Simulation summary

When one Kr atom in amorphous Sc2O3 (at one cell's lowest site, centred 0.98 Å from the nearest atom of the undisturbed glass, closest contact Kr to O 2.66 Å) is calculated with r2SCAN+rVV10 (remark: not checked against measurements; a learned potential made the glass; bonds of the glass change), the incorporation energy relative to the isolated gas species (negative if bound) is 2.66 eV and the ZPE term in the dissolution energy is 0.03 eV.

When a Ga atom (bonded to 4 O; 3.69 Å from the defect) at an O vacancy holding one H (charge +1; as H on metal; the missing O was bonded to 1 In and 2 Ga; nearest metals Ga at 1.9 Å, In at 2.2 Å, Ga at 2.3 Å, Ga at 3.1 Å and Ga at 3.7 Å) in amorphous InGaO_x (In/Ga = 1/2) is calculated with LAK on r2SCAN geometries (remark: such values missed their lab check; a learned potential made the glass), the nuclear quadrupole coupling constant C_Q of ⁷¹Ga is 17.6 MHz.

When Ti on Al's site next to interstitial H in wurtzite AlN in P63mc (net spin 0 μB at charge +2 and 1 μB at charge +1, in a metastable form at charge +1) is calculated with DD-r2SCAN (remark: one charge is never the lowest (negative U); the pair isn't bound at some charges), the total mass-weighted distortion ΔQ (+2/+1) is 1.14 amu^½ Å and the maximum displacement of any atom between the q = +2 and q = +1 geometries is 0.10 Å.

We ran RPBE on a Ga dangling bond with two As and one O back-bond near the Al2O3/Ga-terminated GaAs(001) interface (0.8 Å into the GaAs from interface 1, the upper cation-terminated (001) face of GaAs against Al2O3, total charge 0, reaction: among the atoms of Ga-H + H′2, a step that breaks Al-H and H-H and forms Ga-H and H-H) (remark: one path at one site in one model; a more direct path may be much lower; a doubtful saddle; no saddle lies above both ends; not checked against measurements) and found that its reverse activation energy is 0.96 eV.